First-principles data

When YScInN3 in Imm2 is calculated with LDA (VWN) (remark: doubtful: it includes the strain energy of another functional's geometry), the relative energy vs. the C2/m ordering with 71% heteroatomic pairs is -14.77 meV atom⁻¹.